{"compound": "layered hexagonal phase of GaN containing calcium at 4.17% and niobium at 2.08% of the cation sites, constrained to stay flat", "system": "cell and ions relaxed to zero stress, single Ga45Ca2NbN48 SQS cell", "method": "r²SCAN+rVV10", "cell volume divided by the number of cation sites [Å^3]": 22.61, "axial ratio c/a": 1.404}